Crystal	Space group	Functional	Result
Na2Lu3(TeO3)4I3	P2/c	r2SCAN	m_e* 1.50 mₑ
tetragonal Ru2TiY	P4/mmm, tetragonal	r2SCAN	electronic DOS at the Fermi energy 0.40 per eV per atom
monoclinic C14H10N2O9Zn	C2/c, monoclinic	r2SCAN+rVV10	first-neighbor distance r(H–O) 0.98 Å; first-neighbor distance r(H–C) 1.08 Å; first-neighbor distance r(C–O) 1.22 Å; first-neighbor distance r(N–C) 1.33 Å; minimum C–C interatomic distance 1.38 Å; first-neighbor distance r(Zn–O) 1.94 Å
monoclinic CeK3Pu2S6	C2/m, monoclinic	r2SCAN+rVV10 shifted to the HSE06 gap	RI at 589 nm (close to the ab-plane normal) 2.02; real part of the refractive index at 589 nm with the electric field 4° off the a axis 2.25; index of refraction along b at a wavelength of 589 nm 2.28